Task: estimate the DFT-r2SCAN result for the asymmetric 37° (-4 -3 5)/(-1 0 1) boundary in a θ-CuAl2 bicrystal (remark: a lower structure may exist).
Answer: interface excess volume per area 0.06 Å, d_min(Al-Al) 2.62 Å, shortest Al–Cu interatomic distance 2.43 Å and d_min(Cu-Cu) 2.30 Å

Q: What does DFT-r2SCAN give for the asymmetric 43.2° grain boundary (5 -8 4)/(-10 -2 1) (Σ35) in CsCl-type RuAl?
A: The interface excess volume per area is 0.28 Å, the d_min(Al-Al) is 2.59 Å, the shortest Al–Ru interatomic distance is 2.35 Å and the d_min(Ru-Ru) is 2.51 Å.

Q: What does DFT-r2SCAN give for the asymmetric 45.0° grain boundary (4 -4 1)/(-1 -14 10) (Σ99) in CsCl-type NiAl?
A: The interface excess volume per area is 0.37 Å, the d_min(Al-Al) is 2.54 Å, the shortest Al–Ni interatomic distance is 2.26 Å and the d_min(Ni-Ni) is 2.28 Å.

Task: estimate the DFT-r2SCAN result for the asymmetric 35.4° grain boundary (1 -4 1)/(-11 -4 5) (Σ27) in bcc W.
Answer: interface excess volume per area 0.29 Å and d_min(W-W) 2.55 Å

Task: estimate the DFT-r2SCAN result for the asymmetric 26.5° grain boundary (7 -12 4)/(-13 -6 2) (Σ19) in fcc Ir.
Answer: interface excess volume per area 0.40 Å and d_min(Ir-Ir) 2.41 Å